Calculated properties

chalcopyrite CdGeAs₂ (space group I4̄2d), +1.2% shear, axes [001] and [110] by B1WC -> theoretical smallest direct gap 0.405 eV [measured: unstrained CdGeAs2 (chalcopyrite, I-42d): band gap = 0.53 eV (298 K)]
Ca6Al2O (space group C2/m) by r²SCAN-L -> density of states within about 0.2 eV of the Fermi level 0.831 states/eV per atom